Calculated properties

- AuIn (Cmcm, No. 63): r²SCAN+rVV10 enthalpy of formation -0.27 eV atom⁻¹; vs observed: AuIn (phase not stated): formation enthalpy = -10.8 kcal/mol (298.15 K)
- CsAu₂Sn₂ (101̄2) (P3̄m1, No. 164): r2SCAN WF 3.32 eV